amorphous SiO₂ surface bearing 4.1 OH per square nanometer, etch step (*O)2SiF2 + HCl(g) + NH3(g) → (*O)SiClF2 + *OH + NH3(g) (HCl breaking the Si-O back bond, with NH3 as the proton's relay; once the site has reacted with 1 HF), Si site with initial bond lengths Si-F 1.57, 1.58 Å and Si-O 1.60, 1.61 Å, breaking the 1.61 Å bond, 1.45 nm² cell by RPBE//r2SCAN+rVV10 (remark: r2SCAN+rVV10 missed its lab check on barriers; a higher saddle may lie on the way; one patch of a glass that a learned potential made; one site of one small amorphous model; the saddle covers only a later part of the step; the surface is metastable, as it has a lower form) → transition-state energy (relative to the separated reactants) -0.04 eV
methyl-terminated OSG (SiCOH) with Me/Si = 1.0 (Si₂₂C₂₂O₃₃H₆₆ cell), reaction Si-CH3 + CH3OH → Si-OCH3 + CH4 of one molecule with one Si-CH3 bond, attack on Si bonded to 3 O and 1 C, cleaving one typical 1.84 Å bond to C that carries 3 H and 1 Si, at 110°, 111° and 112° to that bond by r2SCAN on r2SCAN+rVV10 geometries (remark: barely checked against measurements; the glass is a bond-switching model; probably about 0.2 eV too low, to judge by coupled cluster on molecules) → transition-state energy (relative to the free gas and the empty glass) 2.13 eV, activation barrier (from the molecule's lowest state beside the bond) 1.87 eV
amorphous Si₄₄O₆₆ cell representing SiOₓ at x = 1.5, reaction Si-O + NH3 → Si-NH2 + H-O of one molecule with one Si-O bond, one representative site, d(Si–O) = 1.61 Å, ∠Si–O–Si = 165°, attacked Si bound to 4 O, leaving O to 2 Si by r2SCAN on r2SCAN+rVV10 geometries (remark: barely checked against measurements; the glass is a bond-switching model; probably about 0.2 eV too low, to judge by coupled cluster on molecules) → transition-state energy (relative to the free gas and the empty glass) 2.23 eV
a-Si₃N₄ surface at coverages of 4.3 nm⁻² for NH₂ and 4.3 nm⁻² for NH, etch step (*N)2SiF2 + HF(g) + HF(g) → (*N)SiF3 + *NH + HF(g) (HF breaking the Si-N back bond, with a second HF as the proton's relay; once the site has reacted with 1 HF), Si site with initial bond lengths Si-F 1.59, 1.61 Å and Si-N 1.73, 1.75 Å, breaking the 1.73 Å bond, 1.16 nm² cell by HSE06-D3(BJ)//r2SCAN+rVV10 (remark: r2SCAN+rVV10 missed its lab check on barriers; a higher saddle may lie on the way; its edge-sharing tetrahedra may be unusually reactive; one patch of a glass that a learned potential made; one site of one small amorphous model; the surface is metastable, as it has a lower form) → transition-state energy (relative to the separated reactants) 0.09 eV, reverse barrier (from the adsorbed products) 0.92 eV
hydrogenated amorphous silicon (a-Si:H) containing 10% hydrogen (H₁₂Si₁₀₈ supercell), reaction Si-Si + CH3OH → Si-OCH3 + H-Si of one molecule with one Si-Si bond, at one 2.43 Å bond picked for a low product, with the attacked Si bonded to 4 Si, and the leaving Si to 4 Si at angles of 62°, 91° and 119° to the bond by r2SCAN+rVV10 (remark: barely checked against measurements; a learned potential made the glass; other bonds change too; some cells of the glass have a lower form; probably about 0.2 eV too low, to judge by coupled cluster on molecules; a higher saddle may lie on the way) → transition-state energy (relative to the free gas and the empty glass) 1.61 eV
mono-H-terminated Si(100)-(2×1) (one H bonded to each dimer atom), etch step (*Si)2(*SiH)SiH + Br2(g) → (*Si)2(*SiH)SiBr + HBr(g) (Br2 replacing H), 1.18 nm² surface cell by HSE06-D3(BJ)//r2SCAN+rVV10 (remark: r2SCAN+rVV10 missed its lab check on barriers; a lower path may exist; a spin crossing wasn't calculated; a structure isn't fully relaxed; its electronic state is in doubt; other bonds change too; the saddle covers only part of the step) → transition-state energy (relative to the separated reactants) 0.76 eV
InGaZnO₄ glass, reaction Ga-O + NH3 → Ga-NH2 + H-O of one molecule with one Ga-O bond, single site picked for low TS energy, d(Ga–O) = 1.91 Å, attacked Ga coordination 5 O, leaving O coordination 2 Ga + 1 In, angles to the bond at that O = 104°, 105° by r2SCAN on r2SCAN+rVV10 geometries (remark: barely checked against measurements; a learned potential made the glass; other bonds change too; probably about 0.2 eV too low, to judge by coupled cluster on molecules; the search is unsure in glasses with a metal) → transition-state energy (relative to the free gas and the empty glass) 0.52 eV
hydrogenated a-SiC containing 42 atom % H (Si₄₀C₄₄H₆₀ supercell), reaction Si-Si + CH3OH → Si-OCH3 + H-Si of one molecule with one Si-Si bond, at one 2.4 Å Si–Si bond chosen for both a low-energy transition state and a low-energy product, with the attacked Si bonded to 3 C and 1 Si and the leaving Si bonded to 3 C and 1 Si at 96°, 101° and 118° to the bond by r2SCAN+rVV10 (remark: barely checked against measurements; the glass is a bond-switching model; probably about 0.2 eV too low, to judge by coupled cluster on molecules) → transition-state energy (relative to the free gas and the empty glass) 1.19 eV, activation barrier (from the molecule's lowest state beside the bond) 1.68 eV
GeSe₂ glass, reaction Ge-Se + H2O → Ge-OH + H-Se of one molecule with one Ge-Se bond, one representative site, d(Ge–Se) = 2.4 Å, ∠Ge–Se–Ge = 101°, attacked Ge bound to 4 Se, leaving Se to 2 Ge by r2SCAN+rVV10 (remark: barely checked against measurements; a learned potential made the glass; probably about 0.2 eV too low, to judge by coupled cluster on molecules; the highest of 2 saddles) → transition-state energy (relative to the free gas and the empty glass) 0.99 eV, activation barrier (from the molecule's lowest state beside the bond) 1.39 eV
amorphous Nb2O5, reaction Nb-O + CH3OH → Nb-OCH3 + H-O of one molecule with one Nb-O bond, at one 1.8 Å bond picked for a low product, with the attacked Nb bonded to 5 O, and the leaving O to 2 Nb at an angle of 142° to the bond by rev-vdW-DF2 on r2SCAN+rVV10 geometries (remark: barely checked against measurements; a learned potential made the glass; other bonds change too; probably about 0.2 eV too low, to judge by coupled cluster on molecules; the search is unsure in glasses with a metal; the attacked bond doesn't fully break) → transition-state energy (relative to the free gas and the empty glass) 0.44 eV, activation barrier (from the molecule's lowest state beside the bond) 0.85 eV
2×1-reconstructed Si₀.₅Ge₀.₅(100) surface, one Cl per dimer atom, etch step (*Si)SiCl3 + Cl(g) → *Si• + SiCl4(g) (Cl• breaking the last Si-Si back bond; once the site has reacted with 2 Cl2), initial coordination shell of one Si at the site: 3 Cl at 2.05, 2.06 and 2.06 Å, 1 Si at 2.46 Å, supercell area 1.22 nm² by HSE06-D3(BJ)//r2SCAN+rVV10 with a ωB97M-V cluster correction (remark: r2SCAN+rVV10 missed its lab check on barriers; includes the strain of a crowded layer; one random arrangement of the alloy; semilocal DFT tends to lower or remove radicals' barriers; without the halogen atom's spin-orbit coupling) → transition-state energy (relative to the separated reactants) 0.38 eV
CH₂-bridged OSG (SiCOH) with CH₂ at 25% of the bridging sites (modeled as Si₃₂C₁₆O₄₈H₃₂), reaction Si-C + HBr → Si-Br + H-C of one molecule with one Si-C bond, lowest of all such bonds tested by rev-vdW-DF2 on r2SCAN+rVV10 geometries (remark: barely checked against measurements; the glass is a bond-switching model; probably about 0.2 eV too low, to judge by coupled cluster on molecules) → transition-state energy (relative to the free gas and the empty glass) 0.90 eV
WO₃ glass, reaction W-O + NH3 → W-NH2 + H-O of one molecule with one W-O bond, at one W–O–W linkage of 112°, 1.83 Å breaking bond selected for a low-energy final state, target W bonded to 6 O, leaving O to 2 W by PBE0-D3(BJ) on r2SCAN+rVV10 geometries (remark: barely checked against measurements; a learned potential made the glass; other bonds change too; its cells are open ones, with large voids; probably about 0.2 eV too low, to judge by coupled cluster on molecules; the search is unsure in glasses with a metal; the attacked bond doesn't fully break) → transition-state energy (relative to the free gas and the empty glass) 0.26 eV, activation barrier (from the molecule's lowest state beside the bond) 1.28 eV